| Formula | System | Method | Remark | ETS relative to the gas-phase reactant [eV] |
|---|---|---|---|---|
| the reaction CH3CH(CH3)OH* → CH3CH(CH2)OH* + H* on Ru(0001) precovered with 2.5 acac per nm² | 1.59 nm² cell, acac: acetylacetonate | RPBE//rev-vdW-DF2 | any barrier to entering the layer is left out | 1.23 |
| dissociation of adsorbed MoF₅ into adsorbed MoF₄ and F on C₂H₅-precovered Mo(110) (3.6 C₂H₅ per nm²) | in-plane cell area 1.12 nm² | RPBE//rev-vdW-DF2 | - | -1.89 |